Simulation summary

We ran r²SCAN+D3(BJ) on HfZrSn2S8 [Pm] and found that its average electron effective mass is 0.77 m0.